Simulation summary

| compound | symmetry | system | theory | remark | result |
|---|---|---|---|---|---|
| C16 Zr₂Ni(101) surface | - | 8.2 Å thick | PBE | - | surface energy 1.74 J/m² |
| LiAg | R3̄m | - | WC | - | computed band gap 0.00 eV |
| ordered Sn₀.₅Si₀.₅O₂ | Cmmm | neutral Oᵢ center, supercell size: 24 atoms, reference: pure elements | rSCAN | doubtful: it includes the strain energy of another functional's geometry | defect formation energy 1.53 eV |
| ordered Mg₀.₅Zn₀.₅O(112̄0) surface | R3̄m | 9.0 Å thick | PBEsol | - | surface energy 1.87 J/m² |